Simulation summary

When CaLaRhPt (Amm2) is calculated with r²SCAN, the CIE 1976 lightness is 78, the CIE a* is 0.00, the CIELAB b* is 1 and the CIELAB chroma C* is 1.

We ran r²SCAN on CaIrPd (Imma) and found that its CIE 1976 lightness is 82, its CIE a* is 2, its CIELAB b* is 2 and its CIELAB chroma C* is 3.